Computed values

compound	case	functional	result
H/Ge(111)	neutral As atom on Ge's site, 1.25 nm² surface cell	r2SCAN+rVV10	mean As–host bond length with As in the top atomic layer 2.49 Å; average arsenic–host bond length (arsenic in the second atomic layer) 2.49 Å; bond length averaged over all bonds from a third-atomic-layer As atom to the host lattice 2.50 Å; mean length of the As atom's bonds to the host (in the fourth atomic layer) 2.50 Å; mean length of the As atom's bonds to the host (in the eighth atomic layer) 2.50 Å; mean length of the As atom's bonds to the host (in the top atomic layer, without that site's H) 2.48 Å
Si(001)-(2×1)-H surface with the in-plane lattice strained +1.5% from its unstrained value	neutral As atom on Si's site, 2.44 nm² surface cell	r2SCAN+rVV10	mean distance from arsenic in the sixth atomic layer to its bonded host neighbours 2.44 Å; mean length of the As atom's bonds to the host (in the ninth atomic layer) 2.44 Å; mean length of the As atom's bonds to the host (in the top atomic layer, without that site's H) 2.44 Å
clean Si(001)-2×1, with its top layer of Sb	reaction As (adatom) + Sb (top layer) → As (top layer) + Sb (adatom) (incorporation of an adatom), 2.36 nm² cell	r2SCAN+rVV10	average As adatom–substrate bond length 2.64 Å; ⟨r⟩ of the As–host bonds with As embedded in the topmost layer 2.46 Å